| Crystal | Space group | System | Method | Remark | Enthalpy of formation [eV per atom] |
|---|---|---|---|---|---|
| Co₃NiSSe₇ | Cm, no. 8 | - | r2SCAN+rVV10 | - | -0.35 |
| Ta2WMo6 | C2/m | - | r2SCAN+SOC | doubtful: it includes the strain energy of another functional's geometry | -0.10 |
| As₃Ga₄InSb₂ | R3m, no. 160 | - | DFT-HSE06 | doubtful: it includes the strain energy of another functional's geometry | -0.32 |
| Se₆TiV₂ | C2/m, no. 12 | 2D sheet, thickness 1 layer | HSE06+D3(BJ) | doubtful: it includes the strain energy of another functional's geometry | -0.82 |
| CoGa₆Ni₂Ru₃ | I4mm, no. 107 | - | PET-OMat-S (machine-learned potential) | - | -0.31 |
| Ni8B3C | P422 | - | DFT-PBEsol | - | -0.16 |
| MnPt4Co4 | I4/mmm | - | DFT-PBEsol | - | -0.08 |
| tetragonal scheelite lutetium orthoniobate | - | - | MACE-MPA-0 (machine-learned potential) | - | -3.29 |